Crystal & Symmetry & System & Theory & Computed smallest direct gap [eV] \\
\hline
triclinic C₇H₅Br₂NO₂ & P1̄, no. 2 & -1.5% uniaxial strain along [001] & r²SCAN+SOC & 2.949 \\
triclinic C₁₂H₁₀Br₂CdN₂O₄ & P1̄, no. 2 & on the lattice of C12H10Cl2CdN2O4 & DD-RSH-CAM & 5.133 \\
ScSb5Te9 & P3m1 & - & HSE06+D3(BJ) & 0.567 \\
trigonal Zn₂Mg₄Ba₃Sb₆ & P31m, no. 157 & -1.6% uniaxial strain along [11-20] & M06-SX & 1.286 \\